Computed values

Crystal; System; Functional; Remark; log₁₀ k from the initial state at 100 °C, with k in s⁻¹; log₁₀ k from the initial state at 200 °C, with k in s⁻¹; log₁₀ k from the initial state at 300 °C, with k in s⁻¹; log₁₀ k from the initial state at 400 °C, with k in s⁻¹
amorphous SiO2 with 4.1 OH per nm²; "reaction O-H* + O-Y(OH)2* → (O)2Y(OH)* + H2O (condensation; following O-H* + YCp3 → O-Y(C5H5)2* + CpH and then O-Y(C5H5)2* + H2O → O-Y(C5H5)(OH)* + CpH and then O-Y(C5H5)(OH)* + H2O → O-Y(OH)2* + CpH; the grafted Y is bonded to two O and one OH of the surface), 1.45 nm² cell"; transition-state theory on r²SCAN+rVV10; "not checked against measurements; a surface group had already gained or lost an atom, unlike in the equation; may be largely strain; one patch of a glass that a learned potential made; the products lie above the transition state; the starting fragment isn't quite the equation's"; 11.2; 11.3; 11.4; 11.5